DFT (r2SCAN) gives the (10-10) surface of Y4GaTe3 in P63/mmc (remark: on (10−10), with the saddle 0.14 eV below the gas) a dissociative adsorption barrier of gas-phase NH3 (r2SCAN) of 0.00 eV.
DFT (r2SCAN) gives the Th3As3Te (02-21) surface in R3c (remark: on the As side of (02−21), with the saddle 0.21 eV below the gas) a dissociative adsorption barrier of gas-phase NH3 (r2SCAN) of 0.00 eV.